Compound & Symmetry & Case & Functional & Remark & Result \\
\hline
Ti$_4$N & No. 221 & at the lattice parameters of Zr$_4$N & HSE & doubtful: the cells may be in different spin or electronic states, so their differences needn't come from the stated change & density of states within about 0.2 eV of the Fermi level 0.574 states/eV per atom \\
Cu$_2$RhIr & No. 99 & - & r²SCAN & - & density of states within about 0.2 eV of the Fermi level 0.788 states/eV per atom; mean Fermi velocity 3.265 10⁵ m/s; Drude plasma energy (mean over directions) 4.802 eV; Drude plasma energy (in the basal plane) 4.863 eV; Drude plasma energy (along c) 4.678 eV; resistivity times mean free path, ρλ (mean over directions) 9.645 10⁻¹⁶ Ω m² \\
NiPtRu$_2$ & No. 65 & (100) in-plane biaxial strain of +1.6% & vdW-DF3-opt2 & - & density of states within about 0.2 eV of the Fermi level 1.549 states/eV per atom; mean Fermi velocity 3.420 10⁵ m/s; energy relative to the unstrained cell 8.795 meV/atom; mean in-plane stress, positive in tension 6.687 GPa \\
Al$_2$CdZn$_2$ & No. 139 & at the lattice parameters of Zn$_2$InAl$_2$ & r2SCAN+SOC & - & density of states within about 0.2 eV of the Fermi level 0.389 states/eV per atom \\